Calculated properties

Crystal  Space group  Method  Result
Y₂Ni₃GaSi₄  P4̄m2  DFT (r2SCAN)  permittivity at 633 nm (ε1) 6.7; permittivity at 633 nm (ε2) 16
VRh  Cmmm  DFT (r2SCAN)  field gradient Vzz (Rh) 2.97 ×10²¹ V/m²; field gradient's asymmetry (Rh) 0.14